Simulation summary

Calculations on the reaction N-H* + BMe3 → N-BMe2* + CH4 (first ligand exchange) on β-Si3N4(0001) surface with 6.0 NH2/nm² and 6.0 NH/nm² (calculated in a cell of 1.50 square nanometers) with r2SCAN+rVV10 yield a length of the new boron–nitrogen bond in the reaction product of 1.41 Å.